{"formula": "NaSb3O8", "sg": "R-3", "xc": "DFT (r2SCAN)", "density [g/cm³]": 6.43, "energy above competing phases [meV/atom]": 63, "cohesive energy [eV/atom]": 4.16}
{"formula": "Ga1 Ge1 Mn1", "sg": "P4/nmm, No. 129", "xc": "DFT (r2SCAN)", "density [g/cm³]": 6.75, "energy above competing phases [meV/atom]": 41, "cohesive energy [eV/atom]": 3.43, "states at Fermi level [per eV per atom]": 0.43}